DFT results

We ran LAK on monoclinic Hf5CP2N2 in #8 (remark: doubtful: it includes the strain energy of another functional's geometry) and found that its mixing energy relative to Hf5CN4 and Hf5CP4 in the I4/m structure is 199.8 meV/atom.